HSE predicts that CuAg5F8 (I-4) has a computed band gap E_g of 1.51 eV.
HSE gives CsRbN2O6 (C2/c) a computed band gap E_g of 5.20 eV.
r²SCAN gives In4Rh2LaSr (Amm2) an unscreened Drude plasma energy of 3.76 eV, a smallest principal value of unscreened ħω_p of 3.54 eV, a lowest plasmon energy ħω_pl of 12.09 eV, a solar absorptance at zero transmittance of 45 %, a T_vis of a 10 nm film of 29 % and an energy width ΔE of the hyperbolic window of 0.00 eV.
r²SCAN gives Zn9Ni4Ti11 (Cmmm) a plasma frequency of 2.38 eV, a root-mean-square Fermi velocity of 2.25 ×10⁵ m/s, a ρλ of 21.7 ×10⁻¹⁶ Ω m², a minimum plasma frequency of 1.30 eV, a maximum plasma energy ħω_p of 3.56 eV and a ρ_0λ along the best axis of 10.7 ×10⁻¹⁶ Ω m².
r²SCAN gives Pt6CoMn (C2/m) an average Mn Bader charge of 1.10 e, an average Co Bader charge of 0.74 e and an average Pt Bader charge of -0.31 e.
r²SCAN predicts that Cr4TiZr (P-3m1) has a ρλ along the worst axis of 20.5 ×10⁻¹⁶ Ω m².
r²SCAN+U predicts that Ti2CaO4 (Cmcm) has a n(Ti 3d) per atom summed over filled states of 2.2, an occupied Ti 3d band center relative to the valence band maximum of -3.55 eV, a n(O 2p) per atom summed over filled states of 5.1 and an occupied O 2p band center relative to the valence band maximum of -4.91 eV.
r²SCAN+rVV10 gives Ba2AlGeP (P21/m) a C46 of -2.6 GPa.
r²SCAN predicts that BaSr8Ca4 (I4/m) has a formation energy of 0.01 eV per atom.
r²SCAN gives Sn3Ga5Ba2 (C2/c) a C46 of -2.0 GPa.
r²SCAN+rVV10 gives NiYTe2 (P2/m) a plasma frequency of 2.39 eV, a root-mean-square Fermi velocity of 3.74 ×10⁵ m/s, a ρλ of 35.3 ×10⁻¹⁶ Ω m², a minimum plasma frequency of 2.19 eV, a maximum plasma energy ħω_p of 2.64 eV and a ρ_0λ along the best axis of 30.5 ×10⁻¹⁶ Ω m².
r²SCAN+rVV10 predicts that Ag5PTe6 (C2/m) has a ρλ along the worst axis of 19.2 ×10⁻¹⁶ Ω m².
HSE predicts that MnGe2F6 (C2/c) has a computed minimum direct band gap of 5.04 eV.
r²SCAN gives Zn4PdMg5 (P4/mmm) a C11 of 78.3 GPa, a C12 of 58.3 GPa, a C13 of 58.3 GPa, a C33 of 70.9 GPa, a C44 of 57.4 GPa and a C66 of 57.5 GPa.
r²SCAN+rVV10 predicts that the 121Sb Mössbauer spectrum of FrBaSbS4 (P21/m) has a Sb Mössbauer shift δ (w.r.t. InSb) of 2.99 mm/s, a nuclear quadrupole coupling constant of antimony of -1.25 mm/s, a V_zz at the Sb nucleus of 2.85 ×10²¹ V/m² and an asymmetry parameter of the electric field gradient at Sb of 0.85.
r²SCAN predicts that PtY2Si (Amm2) has a mean atomic volume of 22.3 Å3/atom.
r²SCAN+rVV10 predicts that PtLa6Sb2 (P-62m) has a logarithmic volume derivative of the magnetic moment of 3.69 and a K of 49.6 GPa.
r²SCAN+rVV10 gives Y4CBi2 (I4/mmm) a plasma frequency of 2.93 eV, a root-mean-square Fermi velocity of 3.38 ×10⁵ m/s, a ρλ of 21.2 ×10⁻¹⁶ Ω m², a minimum plasma frequency of 2.55 eV, a maximum plasma energy ħω_p of 3.10 eV and a ρ_0λ along the best axis of 19.2 ×10⁻¹⁶ Ω m².
r²SCAN+U gives cobalt(II) pyrophosphate (Co2P2O7) (P-1) a C24 of -2.9 GPa, a C25 of 14.3 GPa, a C26 of 23.9 GPa, a C34 of 21.6 GPa, a C35 of 19.0 GPa and a C36 of 10.1 GPa.
r²SCAN+rVV10 gives AuRbCsAs (Ama2) an electron effective mass along a of 0.39 mₑ, a b-axis electron effective mass of 0.55 mₑ and an electron effective mass along the c axis of 0.69 mₑ.
r²SCAN+rVV10 predicts that PaCr2Li3Te6 (C2/m) has an average Bader volume of Li of 4.1 Å3, an average Bader volume of Cr of 13.5 Å3, an average Bader volume of Pa of 22.0 Å3 and an average Bader volume of Te of 40.5 Å3.
HSE gives MnCu2BaBr8 (C2/m) a computed band gap E_g of 1.03 eV.
r²SCAN+rVV10 gives GaLiNa2I4 (P2/m) a formation energy of -1.12 eV per atom.
r²SCAN gives CuIrCa4 (C2/c) a 3d-projected local density of states at the Fermi level per eV per calcium atom of 0.37, a 5d-projected local density of states at the Fermi level per eV per iridium atom of 0.18 and a 3d-projected local density of states at the Fermi level per eV per copper atom of 0.037.